Calculated properties

crystal & space group & theory & density of states within about 0.4 eV of the Fermi level [states/eV per atom] \\
\hline
ScTaRu & Pmmm & TPSS & 0.766 \\